[r2SCAN molecular dynamics] Si0.5Ge0.5(100)-(2×1), with one H on each dimer atom, then modified (H replaced by F: 1.6 per nm²), recoil ejection of SiF from the surface, kick along the outward normal to the group SiF as a whole, which has 3 Si-Ge bonds to the surface and whose Si lies 1.53 Å below the highest atom, 1.22 nm² cell at 0 K (remark: not checked against measurements; the threshold for a recoil of one of its atoms alone could be quite different): recoil ejection threshold = 7.27 eV, recoil threshold energy normalised by the frozen-atom removal energy = 1.24